Calculated properties

ordered ScTa0.5Nb0.5O4 (No. 8) / DFT (LDA) (remark: doubtful: it includes the strain energy of another functional's geometry) / mixing energy relative to ScTaO4 and ScNbO4 in the Cmc21 structure 1.236 meV atom⁻¹